DFT results

Crystal, Space group, Case, Method, Result
TiW2O8, No. 12, -, an optimally tuned hybrid (PBE-based), tuned share of exact exchange at short range 23.2 %; spread of the Wannier function that it's tuned on 1.08 Å²
NdAg8Zn4, I4/mmm, (112) surface, r²SCAN, surface energy 1.10 J/m²